Task: estimate the rev-vdW-DF2 result for a single oxygen atom substituted into the rhodium lattice 4.3 Å beneath the (111) face (O relaxes off the site) (remark: this method missed its lab check on pure metals).
Answer: substitution energy of O for Rh (O referenced to gas-phase H₂O minus H₂, Rh to solid Rh) 3.68 eV

Q: What does rev-vdW-DF2 give for a single Br-for-Ti substitution 4.7 Å under the terminating Si plane of C54 TiSi₂(111) (axes a < b < c, Br relaxes off the site) (remark: this method missed its lab check on pure metals; the clean surface is partly reconstructed)?
A: The substitution energy ΔE_sub (Br source: HBr gas minus 0.5 H₂, Ti sink: solid Ti) is 5.81 eV.

Q: What does rev-vdW-DF2 give for a single As_Si defect in the first atomic layer of Co/Si-terminated CoSi(100) (remark: this method missed its lab check on pure metals; the clean slab may be magnetic)?
A: The energy change on replacing one silicon atom with arsenic drawn from gaseous AsH₃ less 3/2 H₂, the removed atom going to solid silicon is -0.91 eV.

Q: What does r2SCAN+rVV10 on rescaled rev-vdW-DF2 geometries give for Nb in place of one Ru atom 1.3 Å below the Al-terminated RuAl(100) surface (remark: the same calculation in rev-vdW-DF2 missed its lab check on pure metals)?
A: The Nb-for-Ru substitution energy vs. solid niobium and ruthenium is 1.58 eV and the seg. energy (ref. like site at depth 4.3 Å, negative favors this site) is 1.13 eV.

Task: estimate the rev-vdW-DF2 result for substitutional Ta at the Mo site 4.6 Å below the Mo/Si-terminated (110) surface of tetragonal MoSi₂ (remark: this method missed its lab check on pure metals).
Answer: Ta-for-Mo substitution energy vs. solid tantalum and molybdenum 0.42 eV

Q: What does r2SCAN+rVV10 on rescaled rev-vdW-DF2 geometries give for C in place of one Si atom 3.5 Å below the Ni-terminated δ-Ni2Si(100) surface (axes b < a < c) (remark: the same calculation in rev-vdW-DF2 missed its lab check on pure metals; the clean slab may be magnetic)?
A: The E_sub (C from CH₄(g) − 2 H₂(g), Si to Si(s)) is 4.46 eV.

Q: What does BEEF-vdW on rescaled rev-vdW-DF2 geometries give for Sb in place of one Si atom 1.9 Å below the Si-terminated PtSi(011) surface (axes b < a < c) (remark: the same calculation in rev-vdW-DF2 missed its lab check on pure metals; run without spin, though it may be magnetic; metastable, as the impurity lies lower away from the site)?
A: The energy change on replacing one silicon atom with antimony drawn from gaseous SbH₃ less 3/2 H₂, the removed atom going to solid silicon is -0.05 eV and the seg. energy (ref. like site at depth 5.1 Å, negative favors this site) is -0.19 eV.

Task: estimate the BEEF-vdW on rescaled rev-vdW-DF2 geometries result for a single carbon atom substituted into the niobium lattice 2.2 Å beneath the (110) face (C relaxes off the site) (remark: the same calculation in rev-vdW-DF2 missed its lab check on pure metals; metastable, as a structure with a displaced host atom lies over 1 eV lower).
Answer: E_sub (C from CH₄(g) − 2 H₂(g), Nb to Nb(s)) 3.16 eV and seg. energy (ref. like site at depth 4.6 Å, negative favors this site) 0.03 eV

Q: What does r2SCAN+rVV10 on rescaled rev-vdW-DF2 geometries give for a single zinc atom substituted into the ruthenium lattice 2.1 Å beneath the (0001) face (remark: the same calculation in rev-vdW-DF2 missed its lab check on pure metals)?
A: The Zn-for-Ru substitution energy vs. solid zinc and ruthenium is 0.38 eV and the seg. energy (ref. like site at depth 4.2 Å, negative favors this site) is -0.02 eV.

Task: estimate the r2SCAN result for Si substituted at the Ta position in non-crystalline Ta₃₆Si₁₄N₅₀ (mean over sites) (remark: not checked against measurements; a learned potential made the glass; only 1 site gave a value).
Answer: energy of substitution with Si and Ta chemical potentials taken from the bulk elements 1.04 eV

Q: What does BEEF-vdW on rescaled rev-vdW-DF2 geometries give for Pt-substituted NiAl(110) (one Al replaced in the terminating Al/Ni plane) (remark: the same calculation in rev-vdW-DF2 missed its lab check on pure metals)?
A: The Pt-for-Al substitution energy vs. solid platinum and aluminum is 0.66 eV and the seg. energy (ref. like site at depth 4.2 Å, negative favors this site) is -0.02 eV.

Task: estimate the RPBE on rescaled rev-vdW-DF2 geometries result for one Sb dopant at a first-layer Cu lattice site of the Cu(100) slab (remark: the same calculation in rev-vdW-DF2 missed its lab check on pure metals).
Answer: energy change on replacing one copper atom with antimony drawn from gaseous SbH₃ less 3/2 H₂, the removed atom going to solid copper -1.89 eV and seg. energy (ref. like site at depth 5.4 Å, negative favors this site) -1.38 eV